We ran ωB97X-D3(BJ) on gaseous WHCl4⁺ (singlet, cation of: tetrachlorohydridotungsten) and found that its internuclear separation R(W–H) is 1.656 Å, its shortest W–Cl bond length (central atom to ligand) is 2.176 Å, its longest center-to-ligand W–Cl distance is 2.208 Å, its narrowest Cl–W–Cl angle is 98 deg, its widest Cl–W–Cl angle is 149 deg and its minimum bond angle θ(Cl–W–H) is 74 deg.
When gaseous WH2Cl3⁺ (singlet, cation of: trichlorodihydridotungsten) is calculated with ωB97X-D3(BJ), the distance between the central W atom and a coordinating H atom is 1.661 Å, the shortest W–Cl bond length (central atom to ligand) is 2.151 Å, the longest center-to-ligand W–Cl distance is 2.190 Å, the narrowest Cl–W–Cl angle is 103 deg, the widest Cl–W–Cl angle is 119 deg and the minimum bond angle θ(Cl–W–H) is 80 deg.
When the transition state of the gas-phase abstraction WH2Cp2 + CH3 → WHCp2 + CH4 (doublet path) is calculated with ωB97X-D3(BJ), the W-H distance (breaking bond) is 1.74 Å, the Mayer bond order (MBO) of the W–H bond being broken is 0.78, the length of the developing carbon–hydrogen bond is 1.90 Å and the Mayer bond order of the incipient C···H bond is 0.12.
When gaseous WHF5 (name: pentafluorohydridotungsten) is calculated with ωB97X-D3(BJ), the internuclear separation R(W–H) is 1.681 Å, the distance between the central W atom and a coordinating F atom is 1.845 Å, the narrowest F–W–F angle is 80 deg, the widest F–W–F angle is 142 deg, the minimum bond angle θ(F–W–H) is 73 deg and the θ_max(F–W–H) is 130 deg.
When gaseous WH2⁻ (sextet, anion of: tungsten dihydride) is calculated with ωB97X-D3(BJ), the distance between the central W atom and a coordinating H atom is 1.887 Å and the θ_H-W-H is 179 deg.
When the gas-phase ligand exchange WCl6 + BH3 → WHCl5 + BH2Cl is calculated with ωB97X-D3(BJ), the distance between the newly bonded W and H atoms in the first product is 1.65 Å, the Mayer bond order between the newly bonded W and H atoms in the first product is 0.87 and the Hirshfeld stockholder charge on the first product's tungsten atom is 0.53 e.
When gaseous WH4⁻ (quartet, anion of: tungsten tetrahydride) is calculated with ωB97X-D3(BJ), the distance between the central W atom and a coordinating H atom is 1.783 Å, the narrowest H–W–H angle is 86 deg and the widest H–W–H angle is 123 deg.
We ran ωB97X-D3(BJ) on the ligand redistribution WF6(g) + Si2H6(g) → WHF5(g) + SiH3SiH2F(g) and found that its distance between the newly bonded W and H atoms in the first product is 1.71 Å, its Mayer bond order between the newly bonded W and H atoms in the first product is 0.95, its Hirshfeld stockholder charge on the first product's tungsten atom is 0.91 e, its distance between the newly bonded Si and F atoms in the second product is 1.61 Å, its BO_Mayer(Si–F) of the new bond in product 2 is 1.06 and its q(Si) (Hirshfeld, reaction site, second product) is 0.33 e.
We ran ωB97X-D3(BJ) on gaseous WH⁺ (quintet, cation of: tungsten monohydride) and found that its internuclear separation R(W–H) is 1.687 Å.
When gaseous WHF⁻ (quartet, anion of: fluorohydridotungsten) is calculated with ωB97X-D3(BJ) (remark: a ground state's spin is unsure), the internuclear separation R(W–H) is 1.773 Å, the internuclear separation R(W–F) is 1.934 Å and the θ(F–W–H) is 140 deg.
When the transition state of the gas-phase protolysis WH2Cp2 + HCl → WHCp2Cl + H2 (singlet path) is calculated with ωB97X-D3(BJ), the W-H distance (breaking bond) is 2.34 Å, the Mayer bond order (MBO) of the W–H bond being broken is 0.18, the H-Cl distance (breaking bond) is 2.19 Å, the Mayer bond order (MBO) of the H–Cl bond being broken is 0.05, the length of the developing tungsten–chlorine bond is 3.13 Å and the Mayer bond order of the incipient W···Cl bond is 0.46.
When gaseous WH2F (name: fluorodihydridotungsten) is calculated with ωB97X-D3(BJ), the distance between the central W atom and a coordinating H atom is 1.718 Å, the internuclear separation R(W–F) is 1.867 Å, the θ(F–W–H) is 118 deg and the θ_H-W-H is 112 deg.
When the ligand redistribution WCl5(g) + SiH2Cl2(g) → WHCl4(g) + SiHCl3(g) is calculated with ωB97X-D3(BJ), the distance between the newly bonded W and H atoms in the first product is 1.68 Å, the Mayer bond order between the newly bonded W and H atoms in the first product is 0.93, the Hirshfeld stockholder charge on the first product's tungsten atom is 0.49 e, the distance between the newly bonded Si and Cl atoms in the second product is 2.03 Å, the BO_Mayer(Si–Cl) of the new bond in product 2 is 1.22 and the Hirshfeld partial charge q(Si) in the second product is 0.35 e.
When the transition state of the gas-phase silylation WH2Cp2 + SiH4 → WH(SiH3)Cp2 + H2 (singlet path) is calculated with ωB97X-D3(BJ), the W-H distance (breaking bond) is 1.84 Å, the Mayer bond order (MBO) of the W–H bond being broken is 0.45, the H-Si distance (breaking bond) is 1.75 Å, the Mayer bond order (MBO) of the H–Si bond being broken is 0.55, the length of the developing tungsten–silicon bond is 2.65 Å and the Mayer bond order of the incipient W···Si bond is 0.72.